InGaZnO4 in the amorphous phase, O atom (bonded to 2 In and 2 Zn; 3.70 Å from the defect) at interstitial H (charge +1; as a hydroxyl; nearest metals Ga at 2.3 Å, In at 2.6 Å, Ga at 2.6 Å, Zn at 2.7 Å and Ga at 2.9 Å) by HSE06 on r²SCAN geometries (remark: such values missed their lab check; a learned potential made the glass) -> quadrupole coupling C_Q of ¹⁷O -3.38 MHz